Fr6H2Br3F in Cm | HSE | volume: 43.0 Å3/atom
orthorhombic NbCuSn (010) in No. 62, 7.8 Å film | BLYP | electronic DOS in a window of about ±0.2 eV centered on the Fermi energy: 0.576 states/eV per atom
hexagonal HfPdAs in No. 189 | SevenNet-0 (machine-learned potential) | volume: 17.3 Å3/atom
D019 WIr$_{3}$ in No. 194, Pd$_{\mathrm{W}}$ center, 1 in 6 | GAM (remark: doubtful: it includes the strain energy of another functional's geometry) | substitutional energy: 1.97 eV
tetragonal Mg$_{2}$Sc$_{2}$Co (110) in No. 139, 8.8 Å film | DFT-LDA (remark: doubtful) | electronic DOS in a window of about ±0.2 eV centered on the Fermi energy: 0.732 states/eV per atom
alpha-Cs2CdI4 in P21/m, neutral I vacancy (3-fold site), 28-atom cell, from the pure elements | GGA-PBEsol | defect formation energy: 2.62 eV
trigonal Pb$_{6}$S$_{2}$Se$_{3}$Te in No. 164, v$_{\mathrm{Se}}^{×}$ center (site 1 of 2), 48-atom cell | HSE | average nearest-neighbor outward relaxation at the defect site: -0.151 angstrom | maximum host-atom displacement: 0.325 angstrom
tetragonal BaO2 in I4/mmm, Be substituting for O, 1 in 32 | SCAN+rVV10 (remark: doubtful: it includes the strain energy of another functional's geometry) | substitutional energy: 3.12 eV
monoclinic Mg$_{2}$Cd$_{2}$STe$_{3}$ in No. 8 | GGA-PBEsol | bulk elastic modulus: 42 GPa
orthorhombic RbAgZnS$_{2}$ in No. 67 | PET-MAD-S 1.6 (machine-learned potential) | volume: 25.4 Å3/atom
rhombohedral MgCu$_{2}$Se$_{2}$ (11-20) in No. 166, 11.7 Å film | MVS | computed minimum direct energy gap: 1.445 eV
tetragonal La$_{2}$IrPd (110) in No. 123, 5.0 Å film | r²SCAN | electron work function: 2.53 eV